## ordered Mg0.5Zn0.5S (I-42d)
WC results
remark: doubtful: it includes the strain energy of another functional's geometry
energy relative to the R3m structure: -8.78 meV/atom

## ε-indium monoselenide
r2SCAN+D4 results
energy relative to the R3m structure: 0.26 meV/atom

## α-NiS (P63/mmc)
LAK results
remark: doubtful: it includes the strain energy of another functional's geometry
energy relative to the R3m structure: 107.1 meV/atom

## ZnHOF (R3m), starting from the monoclinic Cm structure
DFT (PBEsol) results
energy relative to the R3m structure: 0.00 meV/atom

## AlSe (C2/m)
rev-vdW-DF2 results
energy relative to the R3m structure: 53.92 meV/atom

## Te2Se (Pnnm)
rev-vdW-DF2 results
energy relative to the R3m structure: 87.74 meV/atom

## B1 magnesium telluride
r2SCAN+rVV10 results
energy relative to the R3m structure: 41.82 meV/atom

## HfSnO3 (R3m), initial structure: R3c
RPA@r2SCAN results
energy relative to the R3m structure: -0.03 meV/atom